compound & space group & functional & remark & result \\
\hline
ordered GaP0.6As0.4 & Cm, No. 8 & PBEsol & doubtful & static dielectric constant κ 13.7 \\
YIrSi3 & I4mm & PBEsol & - & mean atomic volume 16.8 Å³/atom \\
TiAuGa & F-43m & LMBJ & doubtful & harmonic average of the effective mass of holes over crystal directions 0.976 m0 \\
SnPbBi2O6 & R-3, No. 148 & PBEsol & - & bulk modulus B 70 GPa \\